Calculated properties

compound & symmetry & system & functional & remark & equilibrium activation energy of diffusion by Nb vacancies, from its most stable site (Nb-rich) [eV] & equilibrium activation energy of diffusion by Nb vacancies, from its most stable site (N-rich) [eV] \\
\hline
NbN & P-6m2 & dissolved Cd, rich limits set by the pure elements or spontaneous vacancies, ignoring other compounds & RPBE on r2SCAN geometries & the same calculation in r2SCAN missed its lab check; a structure wasn't relaxed in its final electronic state & 5.45 & 3.54 \\
tetragonal Nb$_{4}$N$_{3}$ & I4/mmm, No. 139 & Ge dissolved, rich limits from the elemental reference phases or the onset of spontaneous vacancy formation, neglecting secondary compound phases & RPBE on r2SCAN geometries & the same calculation in r2SCAN missed its lab check & 4.31 & 2.94 \\